DFT results

formula, system, theory, remark, "final-state energy with products adsorbed, relative to reactants at infinite separation [eV]"
clean Ru(0001) surface, "reaction Hf(NMe2)4 → C8H23HfN4* + H* (by C-H scission; Hf(NMe2)4 = tetrakis(dimethylamido)hafnium) at a full inhibitor layer of methoxytrimethylsilane (bound by SiMe3(OMe) → SiC4H11O* + ½ H2; 2.5 per nm²), less one molecule per cell,, 1.57 nm² cell", optB88-vdW//r2SCAN+rVV10, "not checked against measurements; no path to this product was searched; the inhibitors move aside, over an unknown barrier", -1.52